Calculated properties

- isolated O2 molecule on free-standing 1L h-BN with a 4-atom pore formed by removing one N and its three nearest neighbours, whose 6 rim atoms are each bonded to one H, at the transition state for passing through: r²SCAN+rVV10 center-of-mass distance from the midplane of the sheet 0.04 Å, centre-of-mass distance from the centre of the defect measured parallel to the sheet 0.15 Å, acute angle of the molecular axis to the layer normal 26 °, net charge of the molecule from Bader analysis -0.11 e, closest O(molecule)···H(sheet) contact 1.87 Å, O-O bond distance in the molecule 1.233 Å
- one HF molecule on suspended, defect-free monolayer InSe, in its physisorption well: r²SCAN+rVV10 center-of-mass distance from the midplane of the sheet 5.26 Å, angle between the line from the molecule's F to its H and the normal that points away from the sheet 129 degrees, net charge of the molecule from Bader analysis -0.05 e, closest H(molecule)···Se(sheet) contact 2.37 Å, intramolecular F-H bond length 0.940 Å, maximum displacement of the membrane atoms 0.07 Å